Calculated properties

## atomic B adsorbed on Al-terminated θ-CuAl2(001)
r2SCAN+rVV10//rev-vdW-DF2 results
remark: the same calculation in rev-vdW-DF2 missed its lab check
formation energy referenced to gas-phase BH$_{3}$ and H$_{2}$: -0.26 eV

## CH$_{2}$NC on the (111) surface of rhodium
RPBE//rev-vdW-DF2 results
remark: the same calculation in rev-vdW-DF2 missed its lab check
energy of formation from CH$_{4}$(g), NH$_{3}$(g) and H$_{2}$(g): 3.64 eV

## MoF adsorbed on Mo(110) already carrying 3.6 F adatoms per square nanometre, 1.12 nm² surface supercell
optB88-vdW//rev-vdW-DF2 results
remark: the same calculation in rev-vdW-DF2 missed its lab check on clean surfaces
E$_{f}$ [reference phases: Mo(s), HF(g), H$_{2}$(g)]: -0.51 eV
change in adsorption energy relative to the clean surface (positive = weaker binding): -0.01 eV

## CH$_{3}$CH$_{2}$CH$_{2}$C on tetragonal WSi$_{2}$(112) with Si termination
optB88-vdW//rev-vdW-DF2 results
remark: the same calculation in rev-vdW-DF2 missed its lab check
formation energy referenced to gas-phase CH$_{4}$ and H$_{2}$: 2.39 eV

## Al(CH$_{3}$CH(CH$_{2}$)CH$_{3}$)3Cl(ads) on Al$_{3}$Ta(110) (Al termination)
rev-vdW-DF2 results
remark: this method missed its lab check
formation energy w.r.t. Al(s) + CH$_{4}$(g) + HCl(g) + H$_{2}$(g): 4.83 eV

## atomic H coadsorbed with 3.9 preadsorbed C atoms per nm² on Ir(111), 1.03 nm² surface supercell
rev-vdW-DF2 results
remark: this method missed its lab check on clean surfaces; the layer rearranges into a lower form than its reference; the search may have missed a lower arrangement of the layer
formation energy with H$_{2}$(g) as the reference state: -0.38 eV
change in adsorption energy relative to the clean surface (positive = weaker binding): 0.12 eV

## CHNH$_{2}$ on the (111) surface of platinum
rev-vdW-DF2 results
remark: this method missed its lab check
energy of formation from CH$_{4}$(g), NH$_{3}$(g) and H$_{2}$(g): 0.48 eV

## O-vacancy defect near the interface between Al$_{2}$O$_{3}$ and Si(001), 3.8 Å into the amorphous Al2O3 from interface 2, the lower (001) face of Si against Al2O3, at a site bonded to 3 Al, Fermi level at the VBM of Si, against O2 molecules
HSE06 results
remark: one site in one model; includes a wider rearrangement of the stack; not converged with the cell's size; not checked against measurements
defect formation energy in charge state +1: 5.95 eV